Relaxed structures from a DFT study of the reaction O-H* + ReF6 → O-ReF5* + HF (first ligand exchange) on α-cristobalite SiO2(101) with 4.9 single silanols per nm²

They can include metastable forms and reference structures, such as a clean host or a free molecule. Learned potentials proposed many of the starting structures, and made any amorphous part.

A slab (F6H16O64ReSi32, net moment 1 μB), relaxed in r2SCAN+rVV10 with the first 40 atoms held:
119
Lattice="12.8567 0 0 -2.0524 12.6918 0 0 0 25" pbc="T T F"
H 7.08 2.814 6
H 3.353 5.987 6
H -0.375 9.16 6
H 8.755 12.333 6
H 1.73 0.184 6.474
H 10.859 3.357 6.474
H 7.132 6.53 6.474
H 3.405 9.703 6.474
O 5.86 1.102 7.332
O 2.133 4.275 7.332
O 11.262 7.448 7.332
O 7.535 10.621 7.332
Si 6.589 2.542 7.355
Si 2.862 5.715 7.355
Si -0.866 8.888 7.355
Si 8.264 12.061 7.355
Si 2.254 0.295 7.843
O 9.267 0.518 7.774
Si 11.383 3.467 7.843
O 5.539 3.691 7.774
Si 7.656 6.64 7.843
O 1.812 6.864 7.774
Si 3.929 9.813 7.843
O 10.941 10.037 7.774
O 0 2.816 7.898
O 9.129 5.989 7.898
O 5.402 9.162 7.898
O 1.675 12.335 7.898
Si 5.232 0.017 8.345
O 2.383 1.84 8.29
Si 1.505 3.19 8.345
O 11.512 5.013 8.29
Si 10.634 6.363 8.345
O 7.785 8.186 8.29
Si 6.907 9.536 8.345
O 4.058 11.358 8.29
O 7.806 2.577 8.414
O 4.078 5.75 8.414
O 0.351 8.923 8.414
O 9.481 12.096 8.414
Si 10.774 11.237 8.847
Si 9.107 1.72 8.853
O 10.408 2.677 8.862
Si 5.378 4.893 8.855
O 6.681 5.847 8.863
Si 1.65 8.067 8.854
O 2.954 9.02 8.865
O -0.773 12.186 8.867
O 5.259 0.618 9.843
O 1.532 3.826 9.827
O 10.668 7.009 9.82
O 6.93 10.178 9.823
O 10.517 10.661 10.333
O 8.935 1.155 10.356
O 5.191 4.328 10.358
O 1.451 7.512 10.359
O 0.145 2.097 11.231
O 9.218 5.314 11.204
O 5.499 8.501 11.24
Si 4.633 0.377 11.308
Si 0.884 3.537 11.271
Si 10 6.731 11.254
Si 6.278 9.923 11.273
O 1.782 11.658 11.319
O 3.618 1.593 11.632
O -0.172 4.705 11.629
O 8.974 7.924 11.607
O 5.262 11.123 11.63
Si 11.051 10.821 11.849
Si 9.423 1.361 11.888
Si 5.677 4.528 11.892
Si 1.931 7.674 11.898
O -0.334 10.176 11.957
O 10.896 0.747 12.122
O 7.152 3.918 12.121
O 3.417 7.087 12.101
O 9.539 2.926 12.277
O 5.79 6.091 12.286
O -1.659 12.371 12.276
O 5.794 0.396 12.429
Si 12.45 1.079 12.374
O 2.049 3.578 12.392
Si 8.697 4.298 12.362
O 11.165 6.731 12.375
Si 4.956 7.47 12.372
O 2.007 9.221 12.368
O 7.451 9.927 12.386
Si 1.166 10.601 12.376
Si -0.383 5.858 12.745
O 8.377 0.586 12.835
Si 3.374 2.727 12.762
O 4.636 3.735 12.844
O 0.912 6.822 12.822
Si 8.754 9.048 12.752
O 10.04 10.03 12.837
Si 5.082 12.245 12.794
O -0.171 1.765 13.834
O 8.907 5.025 13.809
O 5.122 8.171 13.835
O 1.25 11.345 13.821
H 0.738 1.734 14.163
O 3.023 2.022 14.188
H 9.798 4.975 14.18
O -0.74 5.191 14.19
H 6.017 8.193 14.197
O 8.431 8.329 14.176
O 4.953 11.549 14.246
H 8.706 7.41 14.281
H 4.763 10.606 14.272
H 3.463 1.187 14.383
H -0.351 4.334 14.392
F -0.704 8.584 14.357
H 1.064 10.846 14.622
F 10.565 7.267 15.968
F 10.551 9.904 15.974
Re -1.041 8.614 16.161
F 0.27 9.941 16.3
F 0.258 7.356 16.37
F -1.361 8.681 17.969

A slab (F6H16O64ReSi32, net moment 1 μB), relaxed in r2SCAN+rVV10 with the first 40 atoms held:
119
Lattice="12.8567 0 0 -2.0524 12.6918 0 0 0 25" pbc="T T F"
H 7.08 2.814 6
H 3.353 5.987 6
H -0.375 9.16 6
H 8.755 12.333 6
H 1.73 0.184 6.474
H 10.859 3.357 6.474
H 7.132 6.53 6.474
H 3.405 9.703 6.474
O 5.86 1.102 7.332
O 2.133 4.275 7.332
O 11.262 7.448 7.332
O 7.535 10.621 7.332
Si 6.589 2.542 7.355
Si 2.862 5.715 7.355
Si -0.866 8.888 7.355
Si 8.264 12.061 7.355
Si 2.254 0.295 7.843
O 9.267 0.518 7.774
Si 11.383 3.467 7.843
O 5.539 3.691 7.774
Si 7.656 6.64 7.843
O 1.812 6.864 7.774
Si 3.929 9.813 7.843
O 10.941 10.037 7.774
O 0 2.816 7.898
O 9.129 5.989 7.898
O 5.402 9.162 7.898
O 1.675 12.335 7.898
Si 5.232 0.017 8.345
O 2.383 1.84 8.29
Si 1.505 3.19 8.345
O 11.512 5.013 8.29
Si 10.634 6.363 8.345
O 7.785 8.186 8.29
Si 6.907 9.536 8.345
O 4.058 11.358 8.29
O 7.806 2.577 8.414
O 4.078 5.75 8.414
O 0.351 8.923 8.414
O 9.481 12.096 8.414
Si 9.107 1.72 8.852
O 10.407 2.677 8.863
Si 5.378 4.891 8.852
O 6.679 5.848 8.863
Si 1.651 8.065 8.854
O 2.952 9.021 8.863
Si 10.781 11.238 8.853
O -0.775 12.195 8.863
O 5.246 0.662 9.821
O 1.521 3.836 9.822
O 10.651 7.008 9.822
O 6.901 10.176 9.827
O 5.19 4.303 10.345
O 8.934 1.149 10.355
O 1.46 7.489 10.351
O 10.594 10.665 10.352
O 0.046 2.193 11.239
O 9.166 5.369 11.236
O 1.72 11.706 11.242
Si 4.559 0.43 11.257
Si 0.838 3.607 11.259
Si 9.965 6.778 11.259
O 5.436 8.548 11.279
Si 6.233 9.957 11.278
O 3.544 1.645 11.576
O -0.174 4.821 11.584
O 8.955 7.994 11.585
O 5.237 11.183 11.618
Si 9.391 1.384 11.892
Si 5.652 4.532 11.882
Si 1.923 7.708 11.89
Si 11.057 10.887 11.889
O 10.855 0.771 12.185
O 9.51 2.953 12.246
O 7.122 3.926 12.152
O 5.768 6.102 12.225
O 3.388 7.092 12.154
O 2.042 9.277 12.249
O -0.331 10.281 12.156
O -1.682 12.458 12.247
O 5.714 0.461 12.388
Si 12.409 1.148 12.383
O 1.995 3.626 12.391
Si 8.666 4.323 12.376
O 11.12 6.793 12.393
Si 4.934 7.475 12.396
O 7.407 9.974 12.391
Si 1.219 10.657 12.382
Si 3.319 2.76 12.733
Si -0.41 5.935 12.74
Si 8.726 9.109 12.74
O 8.321 0.618 12.834
O 4.592 3.753 12.827
O 0.856 6.935 12.833
O 9.997 10.106 12.829
Si 4.995 12.317 12.754
O -0.185 1.835 13.841
O 8.902 5.004 13.838
O 1.461 11.335 13.844
O 5.156 8.095 13.879
O 2.962 2.027 14.144
H 0.732 1.799 14.153
H 9.808 4.961 14.173
O -0.762 5.204 14.152
H 6.068 8.131 14.196
O 8.394 8.382 14.16
H 2.359 11.265 14.194
O 4.633 11.655 14.194
H 3.37 1.172 14.322
H -0.355 4.349 14.329
H 8.758 7.502 14.306
H 5.283 11.074 14.599
F 9.841 12.009 15.036
F 7.377 11.227 15.113
F 10.076 1.096 15.178
Re 8.446 12.321 16.177
F 11.556 0.699 17.247
F 8.857 10.856 17.189
F 7.036 12.603 17.317

A slab (F6H16O64ReSi32, net moment 1 μB), relaxed in r2SCAN+rVV10 with the first 40 atoms held:
119
Lattice="12.8567 0 0 -2.0524 12.6918 0 0 0 25" pbc="T T F"
H 7.08 2.814 6
H 3.353 5.987 6
H -0.375 9.16 6
H 8.755 12.333 6
H 1.73 0.184 6.474
H 10.859 3.357 6.474
H 7.132 6.53 6.474
H 3.405 9.703 6.474
O 5.86 1.102 7.332
O 2.133 4.275 7.332
O 11.262 7.448 7.332
O 7.535 10.621 7.332
Si 6.589 2.542 7.355
Si 2.862 5.715 7.355
Si -0.866 8.888 7.355
Si 8.264 12.061 7.355
Si 2.254 0.295 7.843
O 9.267 0.518 7.774
Si 11.383 3.467 7.843
O 5.539 3.691 7.774
Si 7.656 6.64 7.843
O 1.812 6.864 7.774
Si 3.929 9.813 7.843
O 10.941 10.037 7.774
O 0 2.816 7.898
O 9.129 5.989 7.898
O 5.402 9.162 7.898
O 1.675 12.335 7.898
Si 5.232 0.017 8.345
O 2.383 1.84 8.29
Si 1.505 3.19 8.345
O 11.512 5.013 8.29
Si 10.634 6.363 8.345
O 7.785 8.186 8.29
Si 6.907 9.536 8.345
O 4.058 11.358 8.29
O 7.806 2.577 8.414
O 4.078 5.75 8.414
O 0.351 8.923 8.414
O 9.481 12.096 8.414
Si 9.108 1.721 8.848
Si 10.773 11.235 8.849
O 10.409 2.676 8.865
Si 5.379 4.895 8.856
O 6.682 5.848 8.862
Si 1.649 8.065 8.855
O 2.952 9.021 8.864
O -0.773 12.185 8.866
O 5.239 0.611 9.85
O 1.543 3.821 9.829
O 10.666 7.006 9.821
O 6.938 10.191 9.818
O 8.927 1.144 10.348
O 10.504 10.65 10.325
O 5.206 4.35 10.369
O 1.458 7.491 10.353
O 0.174 2.096 11.244
O 9.272 5.283 11.22
O 5.517 8.465 11.181
Si 4.611 0.379 11.318
Si 0.906 3.539 11.282
Si 10.021 6.719 11.266
Si 6.295 9.882 11.255
O 1.783 11.659 11.371
O -0.143 4.715 11.636
O 8.973 7.893 11.625
O 5.243 11.056 11.637
O 3.633 1.605 11.68
Si 11.06 10.79 11.837
Si 9.463 1.329 11.865
Si 5.706 4.543 11.901
Si 1.947 7.672 11.888
O -0.334 10.121 11.904
O 10.935 0.718 12.067
O 7.18 3.927 12.115
O 3.434 7.075 12.084
O 9.541 2.88 12.29
O 5.814 6.102 12.323
Si 4.968 7.475 12.349
O 2.052 9.227 12.31
O -1.625 12.343 12.25
O 5.819 0.396 12.411
Si 12.486 1.048 12.362
O 2.069 3.581 12.406
Si 8.73 4.273 12.374
O 11.192 6.745 12.38
O 7.45 9.905 12.38
Si 1.14 10.562 12.391
Si 5.098 12.246 12.709
O 8.442 0.49 12.806
Si 3.4 2.755 12.803
Si -0.36 5.867 12.757
O 0.928 6.841 12.83
Si 8.759 9.03 12.761
O 10.04 10.012 12.825
O 4.672 3.75 12.852
O -0.179 1.71 13.835
O 8.951 4.978 13.825
O 5.143 8.274 13.768
O 1.001 11.136 13.886
H 4.868 10.461 14.149
H 9.847 4.923 14.187
O -0.737 5.186 14.187
H 5.996 8.172 14.211
O 8.395 8.335 14.184
O 4.873 11.438 14.169
H 0.684 1.588 14.25
O 3.073 2.109 14.254
H -0.294 4.367 14.428
H 8.756 7.46 14.361
H 1.738 11.483 14.398
H 3.729 1.545 14.678
F 7.014 0.934 15.138
F 2.837 12.61 15.31
F 4.055 10.359 16.129
Re 4.468 12.188 16.215
F 6.204 11.584 16.378
F 7.116 0.673 17.517
F 3.319 11.966 17.634

A slab (F6H16O64ReSi32, net moment 1 μB), relaxed in r2SCAN+rVV10 with the first 40 atoms held:
119
Lattice="12.8567 0 0 -2.0524 12.6918 0 0 0 25" pbc="T T F"
H 7.08 2.814 6
H 3.353 5.987 6
H -0.375 9.16 6
H 8.755 12.333 6
H 1.73 0.184 6.474
H 10.859 3.357 6.474
H 7.132 6.53 6.474
H 3.405 9.703 6.474
O 5.86 1.102 7.332
O 2.133 4.275 7.332
O 11.262 7.448 7.332
O 7.535 10.621 7.332
Si 6.589 2.542 7.355
Si 2.862 5.715 7.355
Si -0.866 8.888 7.355
Si 8.264 12.061 7.355
Si 2.254 0.294 7.843
O 9.266 0.518 7.774
Si 11.383 3.467 7.843
O 5.539 3.691 7.774
Si 7.656 6.64 7.843
O 1.812 6.864 7.774
Si 3.929 9.813 7.843
O 10.942 10.037 7.774
O 0 2.816 7.898
O 9.129 5.989 7.898
O 5.402 9.162 7.898
O 1.675 12.335 7.898
Si 5.232 0.017 8.345
O 2.383 1.84 8.29
Si 1.505 3.19 8.345
O 11.512 5.013 8.29
Si 10.634 6.363 8.345
O 7.785 8.186 8.29
Si 6.907 9.536 8.345
O 4.058 11.358 8.29
O 7.806 2.577 8.414
O 4.078 5.75 8.414
O 0.351 8.923 8.414
O 9.48 12.096 8.414
Si 9.104 1.719 8.852
O 10.408 2.673 8.865
Si 5.378 4.891 8.854
O 6.679 5.848 8.863
Si 1.651 8.065 8.853
O 2.953 9.021 8.864
Si 10.781 11.238 8.852
O -0.775 12.195 8.864
O 5.251 0.669 9.818
O 1.523 3.831 9.825
O 10.652 7.007 9.823
O 6.913 10.176 9.827
O 10.598 10.66 10.349
O 8.903 1.147 10.35
O 5.194 4.31 10.35
O 1.463 7.488 10.35
O 9.198 5.344 11.24
O 1.756 11.702 11.245
Si 4.582 0.432 11.26
O 0.084 2.176 11.264
Si 0.859 3.598 11.272
Si 9.978 6.763 11.263
O 5.47 8.534 11.281
Si 6.256 9.949 11.281
O 3.561 1.638 11.594
O -0.158 4.807 11.605
O 8.954 7.965 11.599
O 5.25 11.165 11.625
Si 9.396 1.361 11.878
Si 5.669 4.529 11.885
Si 1.943 7.702 11.884
Si 11.081 10.867 11.882
O 10.867 0.748 12.099
O 7.139 3.918 12.141
O 3.408 7.082 12.135
O -0.301 10.271 12.132
O 5.788 6.096 12.244
O 2.071 9.27 12.246
O 9.519 2.925 12.254
O -1.673 12.433 12.262
O 5.749 0.471 12.379
Si 12.408 1.12 12.378
O 2.02 3.628 12.399
Si 8.685 4.301 12.378
O 11.139 6.791 12.389
Si 4.952 7.469 12.396
O 7.435 9.976 12.391
Si 1.245 10.649 12.376
Si 3.34 2.757 12.747
Si -0.392 5.936 12.746
Si 8.746 9.096 12.74
O 8.355 0.583 12.846
O 4.615 3.747 12.834
O 0.88 6.931 12.832
O 10.039 10.063 12.824
Si 5.011 12.302 12.756
O 8.918 4.976 13.843
O 1.475 11.321 13.842
O -0.257 1.771 13.86
O 5.147 8.105 13.877
H 0.644 1.739 14.211
O 2.988 2.035 14.164
H 9.825 4.939 14.175
O -0.752 5.231 14.169
H 6.051 8.145 14.215
O 8.4 8.402 14.172
H 2.378 11.269 14.185
O 4.622 11.638 14.187
H 3.404 1.186 14.35
H -0.304 4.409 14.393
H 8.804 7.55 14.367
F 8.639 11.885 14.518
H 5.2 10.969 14.57
F 6.782 10.51 15.699
F 8.924 0.385 16.069
Re 8.089 11.728 16.253
F 9.297 10.375 16.441
F 11.42 0.248 16.805
F 7.514 11.549 17.984

A slab (F5H15O64ReSi32, net moment 1 μB), relaxed in r2SCAN+rVV10 with the first 40 atoms held:
117
Lattice="12.8567 0 0 -2.0524 12.6918 0 0 0 25" pbc="T T F"
H 7.08 2.814 6
H 3.353 5.987 6
H -0.375 9.16 6
H 8.755 12.333 6
H 1.73 0.184 6.474
H 10.859 3.357 6.474
H 7.132 6.53 6.474
H 3.405 9.703 6.474
O 5.86 1.102 7.332
O 2.133 4.275 7.332
O 11.262 7.448 7.332
O 7.535 10.621 7.332
Si 6.589 2.542 7.355
Si 2.862 5.715 7.355
Si -0.866 8.888 7.355
Si 8.264 12.061 7.355
Si 2.254 0.295 7.843
O 9.267 0.518 7.774
Si 11.383 3.467 7.843
O 5.539 3.691 7.774
Si 7.656 6.64 7.843
O 1.812 6.864 7.774
Si 3.929 9.813 7.843
O 10.941 10.037 7.774
O 0 2.816 7.898
O 9.129 5.989 7.898
O 5.402 9.162 7.898
O 1.675 12.335 7.898
Si 5.232 0.017 8.345
O 2.383 1.84 8.29
Si 1.505 3.19 8.345
O 11.512 5.013 8.29
Si 10.634 6.363 8.345
O 7.785 8.186 8.29
Si 6.907 9.536 8.345
O 4.058 11.358 8.29
O 7.806 2.577 8.414
O 4.078 5.75 8.414
O 0.351 8.923 8.414
O 9.481 12.096 8.414
Si 1.649 8.063 8.847
Si 10.776 11.24 8.843
Si 9.107 1.718 8.853
O 10.408 2.674 8.862
Si 5.379 4.893 8.853
O 6.68 5.849 8.862
O 2.947 9.026 8.867
O -0.769 12.184 8.867
O 5.24 0.625 9.845
O 1.542 3.829 9.822
O 10.652 7.012 9.821
O 6.946 10.171 9.824
O 8.932 1.133 10.348
O 1.444 7.478 10.34
O 10.541 10.666 10.332
O 5.195 4.326 10.352
Si 4.659 0.436 11.334
O 0.173 2.127 11.267
Si 0.913 3.566 11.281
O 9.283 5.329 11.276
Si 10.033 6.761 11.291
O 5.486 8.534 11.264
Si 6.315 9.925 11.283
O 1.812 11.703 11.389
O -0.131 4.746 11.625
O 5.31 11.144 11.62
O 3.644 1.626 11.702
O 9.008 7.95 11.658
Si 11.073 10.839 11.843
Si 9.471 1.341 11.865
Si 5.735 4.536 11.868
Si 1.98 7.613 11.858
O -0.307 10.159 11.94
O 7.198 3.887 12.046
O 3.46 7.016 12.019
O 10.945 0.709 12.051
O 9.592 2.903 12.237
O 5.862 6.1 12.252
O 2.097 9.195 12.259
Si 1.208 10.519 12.268
O -1.579 12.385 12.258
O 5.848 0.436 12.423
Si 12.483 1.072 12.375
O 2.092 3.629 12.382
Si 8.732 4.265 12.375
O 11.233 6.788 12.373
Si 4.985 7.447 12.362
O 7.478 9.92 12.397
O 8.441 0.568 12.845
Si 3.414 2.804 12.807
O 4.701 3.776 12.848
Si -0.347 5.882 12.763
O 0.958 6.845 12.838
Si 8.803 9.08 12.81
O 10.08 10.077 12.844
Si 5.124 12.26 12.772
O -0.202 1.723 13.852
O 8.832 4.882 13.866
O 5.196 8.026 13.86
O 1.244 11.054 13.866
H 4.943 8.93 14.076
O 4.907 11.426 14.148
H 9.707 5.059 14.232
O -0.709 5.196 14.187
O 3.07 2.199 14.263
O 8.669 8.455 14.287
H 0.586 1.482 14.355
H -0.318 4.342 14.393
H 7.883 7.941 14.49
H 3.728 1.688 14.747
H 4.545 11.864 14.922
F 4.506 0.092 15.45
F -0.211 12.52 15.518
Re 1.232 11.335 15.628
F 2.688 10.2 15.894
F 0.059 9.945 15.962
F 1.272 11.673 17.422

A slab (F5H15O64ReSi32, net moment 1 μB), relaxed in r2SCAN+rVV10 with the first 40 atoms held:
117
Lattice="12.8567 0 0 -2.0524 12.6918 0 0 0 25" pbc="T T F"
H 7.08 2.814 6
H 3.353 5.987 6
H -0.375 9.16 6
H 8.755 12.333 6
H 1.73 0.184 6.474
H 10.859 3.357 6.474
H 7.132 6.53 6.474
H 3.405 9.703 6.474
O 5.86 1.102 7.332
O 2.133 4.275 7.332
O 11.262 7.448 7.332
O 7.535 10.621 7.332
Si 6.589 2.542 7.355
Si 2.862 5.715 7.355
Si -0.866 8.888 7.355
Si 8.264 12.061 7.355
Si 2.254 0.295 7.843
O 9.267 0.518 7.774
Si 11.383 3.467 7.843
O 5.539 3.691 7.774
Si 7.656 6.64 7.843
O 1.812 6.864 7.774
Si 3.929 9.813 7.843
O 10.941 10.037 7.774
O 0 2.816 7.898
O 9.129 5.989 7.898
O 5.402 9.162 7.898
O 1.675 12.335 7.898
Si 5.232 0.017 8.345
O 2.383 1.84 8.29
Si 1.505 3.19 8.345
O 11.512 5.013 8.29
Si 10.634 6.363 8.345
O 7.785 8.186 8.29
Si 6.907 9.536 8.345
O 4.058 11.358 8.29
O 7.806 2.577 8.414
O 4.078 5.75 8.414
O 0.351 8.923 8.414
O 9.481 12.096 8.414
Si 1.65 8.063 8.848
Si 10.773 11.238 8.846
Si 9.107 1.72 8.851
O 10.409 2.675 8.862
Si 5.38 4.893 8.853
O 6.68 5.85 8.862
O 2.948 9.026 8.867
O -0.771 12.183 8.868
O 5.249 0.631 9.844
O 1.524 3.811 9.831
O 10.678 7.016 9.817
O 6.925 10.186 9.82
O 8.921 1.143 10.344
O 1.461 7.479 10.344
O 10.524 10.66 10.333
O 5.207 4.319 10.351
O 9.279 5.301 11.21
O 5.5 8.505 11.229
Si 4.639 0.42 11.32
O 0.156 2.119 11.306
Si 0.906 3.554 11.298
Si 10.028 6.734 11.262
Si 6.282 9.923 11.273
O 1.749 11.706 11.304
O -0.13 4.745 11.644
O 8.984 7.911 11.614
O 5.262 11.115 11.646
O 3.64 1.625 11.693
Si 9.444 1.335 11.867
Si 5.731 4.534 11.872
Si 1.97 7.644 11.87
Si 11.035 10.812 11.855
O 10.914 0.696 12.05
O -0.341 10.147 11.957
O 7.202 3.909 12.081
O 3.448 7.055 12.08
O 5.853 6.101 12.242
O 2.072 9.228 12.247
Si 1.175 10.548 12.24
O 9.586 2.897 12.255
O -1.631 12.355 12.287
O 5.793 0.364 12.441
Si 12.448 1.054 12.397
O 2.093 3.622 12.389
Si 8.748 4.272 12.352
O 11.196 6.763 12.381
Si 4.987 7.457 12.36
O 7.461 9.923 12.376
O 8.393 0.581 12.825
Si 3.414 2.791 12.809
O 4.699 3.77 12.846
Si -0.355 5.892 12.767
O 0.932 6.875 12.835
Si 8.751 9.034 12.76
O 10.042 10.014 12.839
Si 5.1 12.239 12.81
O 8.948 4.973 13.809
O 5.125 8.136 13.828
O 1.252 11.154 13.803
O -0.244 1.691 13.879
H 9.832 4.9 14.194
O -0.719 5.223 14.202
H 6.012 8.189 14.208
O 8.389 8.326 14.175
O 3.072 2.187 14.264
H 8.737 7.443 14.34
O 5.001 11.591 14.28
H 0.472 1.355 14.43
H 4.637 10.711 14.411
H -0.228 4.442 14.479
H 3.718 1.676 14.765
F -0.367 12.388 15.492
F 4.288 0.124 15.646
Re 1.145 11.285 15.586
F 0.051 9.783 15.669
F 2.657 10.214 15.797
F 1.024 11.382 17.403

A slab (F5H15O64ReSi32, net moment 1 μB), relaxed in r2SCAN+rVV10 with the first 40 atoms held:
117
Lattice="12.8567 0 0 -2.0524 12.6918 0 0 0 25" pbc="T T F"
H 7.08 2.814 6
H 3.353 5.987 6
H -0.375 9.16 6
H 8.755 12.333 6
H 1.73 0.184 6.474
H 10.859 3.357 6.474
H 7.132 6.53 6.474
H 3.405 9.703 6.474
O 5.86 1.102 7.332
O 2.133 4.275 7.332
O 11.262 7.448 7.332
O 7.535 10.621 7.332
Si 6.589 2.542 7.355
Si 2.862 5.715 7.355
Si -0.866 8.888 7.355
Si 8.264 12.061 7.355
Si 2.254 0.295 7.843
O 9.267 0.518 7.774
Si 11.383 3.467 7.843
O 5.539 3.691 7.774
Si 7.656 6.64 7.843
O 1.812 6.864 7.774
Si 3.929 9.813 7.843
O 10.941 10.037 7.774
O 0 2.816 7.898
O 9.129 5.989 7.898
O 5.402 9.162 7.898
O 1.675 12.335 7.898
Si 5.232 0.017 8.345
O 2.383 1.84 8.29
Si 1.505 3.19 8.345
O 11.512 5.013 8.29
Si 10.634 6.363 8.345
O 7.785 8.186 8.29
Si 6.907 9.536 8.345
O 4.058 11.358 8.29
O 7.806 2.577 8.414
O 4.078 5.75 8.414
O 0.351 8.923 8.414
O 9.481 12.096 8.414
Si 9.11 1.723 8.842
Si 10.778 11.237 8.848
O 10.408 2.678 8.863
Si 5.376 4.891 8.854
O 6.678 5.847 8.863
Si 1.648 8.064 8.851
O 2.953 9.02 8.865
O -0.772 12.189 8.864
O 5.264 0.634 9.84
O 1.555 3.841 9.818
O 10.646 7.008 9.824
O 6.91 10.154 9.84
O 8.954 1.13 10.338
O 5.183 4.296 10.342
O 1.436 7.49 10.345
O 10.549 10.661 10.334
O 0.182 2.118 11.213
Si 4.619 0.369 11.292
Si 0.919 3.558 11.268
O 9.225 5.359 11.272
Si 10.02 6.767 11.292
O 5.526 8.478 11.323
Si 6.327 9.878 11.316
O 1.828 11.628 11.279
O -0.13 4.727 11.626
O 3.603 1.555 11.668
O 9.023 7.975 11.671
O 5.297 11.085 11.702
Si 9.514 1.382 11.837
Si -1.734 10.831 11.837
Si 5.713 4.473 11.865
Si 1.958 7.633 11.869
O -0.271 10.158 11.931
O 7.186 3.837 12.034
O 3.434 7 12.016
O 10.965 0.733 12.077
O 9.614 2.94 12.2
O -1.561 12.391 12.227
Si 12.519 1.078 12.348
O 5.831 6.033 12.255
O 2.095 9.186 12.315
Si 1.235 10.555 12.345
O 5.819 0.404 12.4
O 2.088 3.584 12.385
Si 8.706 4.274 12.362
O 11.214 6.753 12.379
Si 4.959 7.382 12.386
O 7.502 9.942 12.412
Si 5.143 12.334 12.685
O 8.453 0.612 12.803
Si 3.392 2.718 12.784
O 4.69 3.678 12.835
Si -0.352 5.863 12.764
O 0.94 6.837 12.837
Si 8.833 9.106 12.825
O 10.113 10.091 12.848
O -0.136 1.756 13.813
O 1.336 11.274 13.795
O 8.788 4.862 13.863
O 5.162 7.938 13.892
H 0.752 1.696 14.191
O 3.023 2.064 14.224
H 9.65 5.09 14.228
O -0.696 5.169 14.189
O 4.994 11.725 14.248
H -0.382 4.272 14.342
H 4.472 8.444 14.336
O 8.68 8.487 14.303
H 1.619 10.745 14.547
H 3.562 1.346 14.572
H 7.821 8.144 14.566
F 3.437 9.86 15.234
Re 4.536 11.267 15.908
F 3.077 12.449 15.851
F 5.915 10.04 16.107
F 5.568 12.568 16.718
F 3.921 10.772 17.555

A slab (F5H15O64ReSi32, net moment 1 μB), relaxed in r2SCAN+rVV10 with the first 40 atoms held:
117
Lattice="12.8567 0 0 -2.0524 12.6918 0 0 0 25" pbc="T T F"
H 7.08 2.814 6
H 3.353 5.987 6
H -0.375 9.16 6
H 8.755 12.333 6
H 1.73 0.184 6.474
H 10.859 3.357 6.474
H 7.132 6.53 6.474
H 3.405 9.703 6.474
O 5.86 1.102 7.332
O 2.133 4.275 7.332
O 11.262 7.448 7.332
O 7.535 10.621 7.332
Si 6.589 2.542 7.355
Si 2.862 5.715 7.355
Si -0.866 8.888 7.355
Si 8.264 12.061 7.355
Si 2.254 0.294 7.843
O 9.266 0.518 7.774
Si 11.383 3.467 7.843
O 5.539 3.691 7.774
Si 7.656 6.64 7.843
O 1.812 6.864 7.774
Si 3.929 9.813 7.843
O 10.942 10.037 7.774
O 0 2.816 7.898
O 9.129 5.989 7.898
O 5.402 9.162 7.898
O 1.675 12.335 7.898
Si 5.232 0.017 8.345
O 2.383 1.84 8.29
Si 1.505 3.19 8.345
O 11.512 5.013 8.29
Si 10.634 6.363 8.345
O 7.785 8.186 8.29
Si 6.907 9.536 8.345
O 4.058 11.358 8.29
O 7.806 2.577 8.414
O 4.078 5.75 8.414
O 0.351 8.923 8.414
O 9.48 12.096 8.414
Si 9.11 1.722 8.846
Si 10.775 11.236 8.849
O 10.409 2.678 8.865
Si 5.378 4.892 8.854
O 6.679 5.849 8.862
Si 1.649 8.064 8.855
O 2.953 9.021 8.864
O -0.774 12.188 8.866
O 5.246 0.64 9.836
O 1.538 3.827 9.827
O 10.668 7.015 9.818
O 6.91 10.174 9.831
O 8.947 1.143 10.347
O 5.204 4.307 10.35
O 10.526 10.652 10.331
O 1.457 7.493 10.353
O 9.225 5.339 11.214
Si 4.58 0.392 11.283
O 0.152 2.126 11.252
Si 0.9 3.562 11.281
Si 10.01 6.753 11.262
O 5.517 8.493 11.288
Si 6.301 9.901 11.296
O 1.763 11.663 11.27
O -0.14 4.748 11.629
O 8.989 7.95 11.615
O 3.586 1.6 11.653
O 5.273 11.104 11.68
Si 11.082 10.815 11.842
Si 9.483 1.378 11.858
Si 5.706 4.507 11.88
Si 1.957 7.671 11.885
O -0.31 10.152 11.94
O 10.933 0.735 12.11
O 7.183 3.892 12.099
O 3.431 7.051 12.079
O 9.588 2.937 12.234
O -1.612 12.373 12.233
O 5.819 6.068 12.262
O 2.069 9.23 12.299
Si 1.192 10.585 12.347
O 5.783 0.417 12.385
Si 12.491 1.071 12.376
O 2.064 3.6 12.403
Si 8.721 4.297 12.355
O 11.176 6.757 12.381
Si 4.965 7.433 12.397
O 7.479 9.956 12.395
Si 5.095 12.334 12.683
O 8.41 0.61 12.81
Si 3.382 2.744 12.791
O 4.674 3.713 12.837
Si -0.367 5.892 12.756
O 0.917 6.872 12.833
Si 8.781 9.069 12.77
O 10.067 10.047 12.84
O 8.932 4.975 13.819
O 1.266 11.302 13.792
O -0.147 1.715 13.85
O 5.089 8.075 13.876
H 0.744 1.646 14.219
O 3.037 2.087 14.23
H 9.826 4.915 14.184
O -0.742 5.214 14.187
O 8.426 8.368 14.189
O 4.895 11.712 14.232
H 5.964 8.157 14.271
H 8.786 7.494 14.369
H -0.256 4.432 14.465
H 1.65 10.835 14.543
H 3.658 1.466 14.632
F 5.167 0.4 15.506
F 3.053 10.435 15.695
Re 4.376 11.752 15.943
F 7.685 0.356 16.373
F 5.544 10.429 16.498
F 3.749 11.911 17.653
